DFT results

Calculations on an In atom (bonded to 5 O; 3.98 Å from the defect) at interstitial H (charge -1; as H on metal; nearest metals Zn at 1.9 Å, Ga at 2.0 Å, In at 2.1 Å, In at 3.1 Å and In at 3.1 Å) in amorphous InGaZnO_x (In/Ga/Zn molar ratio 10/1/1) with DFT-r2SCAN (remark: such values missed their lab check, which had only other elements; a learned potential made the glass; usually not the lowest form at this charge) yield a ¹¹⁵In nuclear quadrupole coupling constant (C_Q) of 164 MHz and an asymmetry parameter of the nuclear quadrupole interaction of 0.54.

Calculations on an yttrium-for-zirconium substitution (YZr) in monoclinic ZrO2 (charge +1, spin 1, about C1 symmetry, nucleus: Zr with 7 O at 2.09 to 2.17 Å, 2.17 Å from the atom with the most spin) with PBEsol on HSE06 geometries (remark: a lower, rearranged state exists; the isotropic part lacks core polarization) yield a ⁹¹Zr dipolar hyperfine term T (A∥ = a_iso + 2T) of 0.19 MHz.

With r2SCAN on HSE06 geometries, we obtain for a pair made of a lithium-for-gallium substitution and an indium-for-gallium substitution (LiGa–InGa) in beta-Ga2O3 (charge -1, spin 1/2, on the Ga site with 4 O at a mean 1.84 Å and the Ga site with 6 O at a mean 2.00 Å, about C1 symmetry, nucleus: O with 3 Ga at 1.85 to 1.95 Å, 2.76 Å from the atom with the most spin) (remark: in a test radical the isotropic part was over 25% off the all-electron value) an isotropic ¹⁷O hyperfine constant A_iso of -1.34 MHz and a ¹⁷O anisotropic HFCC A_aniso (A∥ = A_iso + 2A_aniso) of -3.51 MHz.

Calculations on a freestanding 0.45-nm-thick (101)-oriented thin film of Al3Hf (I4/mmm) (Al3Ti-type (D022), 5 atomic planes, Al termination on both sides, truncated 0.90 Å above the next Al layer) with DFT-r2SCAN yield an electronic density of states at the Fermi energy, N(E_F) of 0.497 states/(eV atom).